First-principles data

r²SCAN+rVV10 run on monolayer HfOF2 in the NbOI2 structure, relaxed from a polar start (remark: this method missed its lab check; it has no polar well; another form is lower than the polar one) finished: polar displacement of the metals along the metal-oxygen chain axis = 0.000 angstrom